Computed values

[B3LYP-D4/C-PCM] aqueous cleavage of the Si-O bond of Si(CF3)(OH)2-OSiH3 (a cluster model of a low-k film or a silane's monolayer) by water (helped by H3PO4), 3 added explicit waters, c(etchant) = 1 mol/L, along the associative path (remark: this method missed its lab check): free-energy increase ΔG at 25 °C between the two states identified by ωB97M-V as setting the barrier = 65.0 kJ/mol